Computed values

Compound	Method	Remark	Activation barrier from the adsorbed reactant [eV]
Mo(C<sub>2</sub>H<sub>5</sub>)I<sub>3</sub>* → Mo(C<sub>2</sub>H<sub>4</sub>)I<sub>3</sub>* + H* on Mo(110)	optB88-vdW//rev-vdW-DF2	the same calculation in rev-vdW-DF2 missed its lab check	0.80
breakdown of Ru(PF<sub>2</sub>)<sub>2</sub> already adsorbed on ruthenium (0001) into Ru(PF<sub>2</sub>)* and PF<sub>2</sub>*	r2SCAN+rVV10//rev-vdW-DF2	the same calculation in rev-vdW-DF2 missed its lab check; the saddle has no imaginary mode on a rigid slab	0.26